- P21/c MoO2(10-1) on Fm-3m Cu(110): r2SCAN+rVV10 work of separation (WoS) 1.23 J/m^2, shortest film–substrate distance 1.93 angstrom, ΔΦ (MoO$_{2}$ relative to Cu) 1.71 eV